Compound, Space group, System, experiment, Functional, Remark, Conduction band minimum below the vacuum level [eV]
Bi2O2S (bismuth oxysulphide), I4/mmm, "(100)-oriented surface, 7.6 Å thick film", -, SCAN, -, 3.34
GeO4Si (001), P2_1, 14.3 Å thick film, -, DFT (PBE), -, 5.46
CuV2O6 (copper(II) metavanadate), P-1, "(100)-oriented surface, 10.4 Å thick film", -, DFT (PBEsol), -, 6.26
Cd5Se4Te, I-4m2, "(100) surface, 6.7 Å film", -, optB88-vdW, -, 4.17
CGeSi2 (11-20), R3m, 3.6 Å thick film, -, DFT (PBE), -, 4.13
SnBiSbTe4, R3m, "sheet, 2 layers", -, DFT-LDA, -, 4.53
ClCsO3 (100), Pmn2_1, 13.1 Å thick film, -, PW91, -, 0.73
CHfK4S6 (010), Imm2, 11.3 Å thick film, -, rSCAN, -, 3.09
A-type yttrium(III) oxide (0001), -, 17.4 Å thick film, Y2O3 (Ia-3): electron affinity = 1.84 eV, DFT (PBEsol), -, 2.11
magnesium cadmium zinc oxide (MgCdZn2O4), Amm2, "(110)-oriented surface, 7.7 Å thick film", -, DFT (PBE), -, 4.63
Ge2S7Se3Sn3, -, ultrathin sheet, -, DFT (PBEsol), doubtful, 5.52
KI (potassium iodide), -, "thin film exposing the (001) face, approximately 10 Å thick, with Rb on the outermost K sites", -, PBE+D3, -, 1.44
Pb3S2Se (11-20), P-3m1, 8.4 Å thick film, -, DFT (PBEsol), -, 3.47
sodium zinc sulfide (Na2Zn2S3), P2_1/c, "(010)-oriented surface, 7.1 Å thick film", -, HSE06@PBE, -, 2.13
Al6As2PSb3 (010), Cm, 18.7 Å thick film, -, DFT (PBEsol), -, 4.43
AlGa2NP2, -, "thin film exposing the (010) face, thickness t ≈ 7 Å (ordered-cell indices)", -, DFT (PBE), -, 3.79
hexagonal Na3Bi, P63/mmc, "(0001) surface, 19.3 Å film", -, DFT-LDA, -, 2.50
CuPt-ordered Ga2PAs, R3m, "(11-20) surface, 7.8 Å film", -, HSE06@PBE, -, 3.74
clinopyroxene magnesium metagermanate (001), C2/c, 7.7 Å thick film, -, DFT (PBE), "doubtful: the cells may differ in a second way, such as a distortion that only some of them made, so their differences needn't come from the stated change", 4.66
SiC (carborundum), P6_3/mmc, "(10-10)-oriented surface, 4.9 Å thick film", "SiC (6H, P63mc): electron affinity = 3.8 eV", DFT (PBE), -, 5.74
NaC, I41/acd, "(110) surface, 7.1 Å film", -, AM05, -, 1.13
Ga2SeTe, P-3m1, "ultrathin sheet, 3L", -, PBE+D4, doubtful, 3.98
silver copper chloride (AgCu2Cl3), I-4m2, "(100)-oriented surface, 7.5 Å thick film", -, HSE06 hybrid DFT, -, 4.05
3R-CuLaO2 (11-20), -, 7.7 Å thick film, -, DFT (PBE), -, 1.60